Simulation summary

[r²SCAN] titanium(II) bromide, freestanding sheet, +1.2% uniaxial strain along the shortest lattice vector: lateral strain ε_lat (in-plane) = -0.126 %
[r²SCAN] La2BiAlO6 (P4/mmm, no. 123) (remark: doubtful): average DOS within approximately ±0.2 eV of the Fermi level = 0.271 states/eV per atom
[r²SCAN] Mg3SnSe2Te2 (Pmmm, no. 47): V/N = 25.3 A^3/atom
[LDA] ZrHf2C2N (P3m1, no. 156): calculated energy band gap = 0.00 eV
[PET-MAD-S 1.6 (machine-learned potential)] Ga2PAs (P3m1), P3m1 order with 33% unlike pairs: V/N = 21.5 A^3/atom
[r²SCAN] ordered Sn0.25Ge0.125Si0.625 (Cmm2, no. 35): V/N = 23.7 A^3/atom
[PBE] AgCo (P-6m2): formation energy = 0.44 eV per atom
[r²SCAN] Na3Y3Se5S (Cm, no. 8) (remark: without LO-TO splitting): highest-frequency Γ mode without LO–TO splitting = 244 1/cm
[PET-MAD-S 1.6 (machine-learned potential)] InGa5P6 (Cm, no. 8): V/N = 21.1 A^3/atom
[PBEsol] Nb6WC2N5 (P3m1, no. 156): average DOS within approximately ±0.4 eV of the Fermi level = 0.291 states/eV per atom
[PBE] CaMnO2 (C2/m, no. 12): mean bond length between the Ca site and its 6 nearest neighbours = 2.363 Å
[PET-OMAD-S (machine-learned potential)] Zr2Sn3Al3 (P-4m2, no. 115): minimum optical phonon frequency ω_min at the Γ point (imaginary modes negative) = -38.01 1/cm
[HSE06] SnCdO2 (Cm, no. 8), using the SnGeO2 cell parameters: calculated lowest direct bandgap = 1.857 eV
[PBEsol] CuAu-ordered In0.5Ga0.5Sb: V/N = 31.6 A^3/atom
[LDA] L12 Ni3Fe (Pm-3m), +3% biaxial strain in the (001) plane (remark: doubtful): mean Fermi speed = 2.634 10⁵ m/s
[vdW-DF-cx] Hf3Nb3C4 (P3m1, no. 156), P = 16 GPa: average DOS within approximately ±0.2 eV of the Fermi level = 0.526 states/eV per atom